Calculated properties

formula & space group & case & functional & remark & result \\
\hline
AlSb & F-43m & K on Al's site & r2SCAN+rVV10 & - & unpaired-electron count n$_{unp}$ at a net charge of 0 0.0; unpaired-electron count n$_{unp}$ at a net charge of -1 1; unpaired-electron count n$_{unp}$ at a net charge of -2 0.0 \\
normal spinel MgAl$_2$O$_4$ & - & Zn incorporated on the Al sublattice & DFT-r2SCAN & - & unpaired-electron count n$_{unp}$ at a net charge of 0 1; unpaired-electron count n$_{unp}$ at a net charge of -1 0.0 \\
Ga7AlAs8 & F-43m & Ca on Ga's site, an ordered alloy, on the 24g site with 4 As neighbours at a mean 2.46 Å & DFT-r2SCAN & - & unpaired-electron count n$_{unp}$ at a net charge of 0 1; unpaired-electron count n$_{unp}$ at a net charge of -1 0.0; Ca local moment for q = 0 (PAW sphere) 0.03 μB \\
ordered Hf$_{0.5}$Zr$_{0.5}$O$_2$ & P-1, triclinic & Ag interstitial, ordered alloy & DFT-r2SCAN & the spin is unsure; a lower state may be missing & unpaired-electron count n$_{unp}$ at a net charge of +3 0.0; unpaired-electron count n$_{unp}$ at a net charge of +2 1; unpaired-electron count n$_{unp}$ at a net charge of +1 0.0; unpaired-electron count n$_{unp}$ at a net charge of -1 0.0; Ag local moment for q = +2 (PAW sphere) 0.37 μB \\
antiferroelectric PbZrO$_3$ & - & vanadium incorporated on the Pb sublattice, Wyckoff position 4h, coordinated by 8 O at 2.73 Å on average & DFT-r2SCAN & - & unpaired-electron count n$_{unp}$ at a net charge of +3 0.0; unpaired-electron count n$_{unp}$ at a net charge of +2 1; unpaired-electron count n$_{unp}$ at a net charge of +1 2; unpaired-electron count n$_{unp}$ at a net charge of 0 3; unpaired-electron count n$_{unp}$ at a net charge of -2 3; V local moment for q = +2 (PAW sphere) 0.95 μB \\
BiSbTe$_3$ & P2/m, monoclinic & Mn incorporated on the Bi sublattice, ordered alloy & r2SCAN+rVV10 & - & unpaired-electron count n$_{unp}$ at a net charge of -1 5; Mn local moment for q = -1 (PAW sphere) 4.37 μB \\
zircon-type ZrSiO$_4$ & - & Pt interstitial & DFT-r2SCAN & the spin is unsure; a lower state may be missing & unpaired-electron count n$_{unp}$ at a net charge of +4 0.0; unpaired-electron count n$_{unp}$ at a net charge of +3 1; unpaired-electron count n$_{unp}$ at a net charge of +2 0.0; unpaired-electron count n$_{unp}$ at a net charge of +1 1; unpaired-electron count n$_{unp}$ at a net charge of 0 0.0; unpaired-electron count n$_{unp}$ at a net charge of -2 0.0 \\
2H-MoTe$_2$ & - & Cu incorporated on the Mo sublattice & r2SCAN+rVV10 & the spin is unsure & unpaired-electron count n$_{unp}$ at a net charge of -2 1; Cu local moment for q = -2 (PAW sphere) 0.00 μB \\
luzonite Ga3AlAs4 & P-43m & Re on Ga's site, an ordered alloy & DFT-r2SCAN & the spin is unsure & unpaired-electron count n$_{unp}$ at a net charge of +2 2; unpaired-electron count n$_{unp}$ at a net charge of +1 1; unpaired-electron count n$_{unp}$ at a net charge of 0 0.0; unpaired-electron count n$_{unp}$ at a net charge of -1 1; Re local moment for q = +2 (PAW sphere) 1.45 μB; Re local moment for q = +1 (PAW sphere) 0.78 μB \\
rhombohedral LaAlO$_3$ & - & F incorporated on the O sublattice & DFT-r2SCAN & - & unpaired-electron count n$_{unp}$ at a net charge of +1 0.0; unpaired-electron count n$_{unp}$ at a net charge of 0 1 \\
ordered In$_{0.5}$Al$_{0.5}$P & P-4m2, tetragonal & Fe interstitial & DFT-r2SCAN & a lower state may be missing & unpaired-electron count n$_{unp}$ at a net charge of +3 5; unpaired-electron count n$_{unp}$ at a net charge of +2 4; unpaired-electron count n$_{unp}$ at a net charge of +1 3; unpaired-electron count n$_{unp}$ at a net charge of 0 2; Fe local moment for q = +3 (PAW sphere) 3.35 μB; Fe local moment for q = +2 (PAW sphere) 3.09 μB \\